First-principles data

formula & space group & functional & remark & magnetic moment per atom [μB per atom] \\
\hline
MoRe2Al & Fm-3m & r2SCAN meta-GGA & - & 0.0 \\
Co3Ni2Pt4 & C2/m & r2SCAN meta-GGA & - & 1.0 \\
LaZrTaO6 & Pna21 & r2SCAN meta-GGA & - & 0.0 \\
CsCaSb & P4/nmm & HSE06+D3 & - & 0.0 \\
Na2ScSbSe4 & R-3m & r2SCAN+rVV10 & - & 0.0 \\
columbite CaNb2O6 & - & r2SCAN meta-GGA & - & 0.0 \\
Co2GeAs5 & C2/m & r2SCAN meta-GGA & - & 0.0 \\
TeO3 & Pnma & r2SCAN meta-GGA & - & 0.0 \\
PrNi9Si2 & I41/amd & r2SCAN meta-GGA & 4f moments left out & 0.0 \\
Re5CN2 & P-6m2 & r2SCAN meta-GGA & - & 0.0 \\
Zr4O5N2 & C2/m & GGA-PBEsol & - & 0.0 \\
PoS & Cccm & r2SCAN+rVV10 & - & 0.0 \\
ZrP2 & Pnma & r2SCAN meta-GGA & - & 0.0 \\
CaNiGe & P4/nmm & r2SCAN meta-GGA & - & 0.0 \\
In2Se & P-3m1 & r2SCAN+rVV10 & - & 0.0 \\
YNiO3 & Pnma & r2SCAN meta-GGA & - & 0.2 \\